{"formula": "LiIn2P2", "sg": "R-3m", "case": "start: r²SCAN", "xc": "derived from G0W0@r2SCAN", "calculated abs(E_g(G0W0) − 2.3 eV) [eV]": 1.01}
{"formula": "sodium arsenide", "sg": "P63/mmc, no. 194", "xc": "derived from G0W0@r2SCAN", "calculated abs(E_g(G0W0) − 2.3 eV) [eV]": 1.13}